crystal & symmetry & case & theory & result & experimental value \\
\hline
Mo2 Si6 W1 (001) surface & C222, #21 & 6.6 Å thick film & DFT-r2SCAN & work function 4.2 eV & - \\
O2 S1 Te1 Zr2 & P2₁, #4 & - & DFT (LDA) & lowest ω_opt(Γ) (< 0 if imaginary) 109.8 1/cm & - \\
B4 Co1 Fe2 Ni1 & Pm, #6 & Al(B) center (next to 2 B, 2 Co, 3 Fe and 2 Ni), Al doping level: 12.5% & DFT (LDA) & average DOS within approximately ±0.4 eV of the Fermi level 0.570 states/eV per atom; spin polarisation of the electronic states near the Fermi level -26.44 %; net spin magnetic moment per cell 1.633 μB; max. atomic spin moment m_s 0.610 μB & - \\
Se2 W1 & - & isolated sheet & rev-vdW-DF2 & ionisation energy 5.3 eV & - \\
Pb1 S2 Sn1 & P4/mmm, #123 & - & DFT-PBEsol & mean atomic volume 25 Å^3/atom & - \\
NaCl-type LiI & - & - & DFT-r2SCAN & calculated maximum gap around the Fermi energy 5.067 eV; calculated gap between the highest occupied and lowest unoccupied levels 5.067 eV & band gap 5.9 eV \\
Ge1 O8 Si1 Zn4 & I4̄, #82 & V(O)[0] center (next to 1 Si), 28-atom cell, μ_i = μ_i(pure element) & DFT (LDA) & ΔE_f 5.5 eV & - \\
Au1 La2 Zn1 & P4/mmm, #123 & - & PET-OMat-S (machine-learned potential) & mean atomic volume 27 Å^3/atom & - \\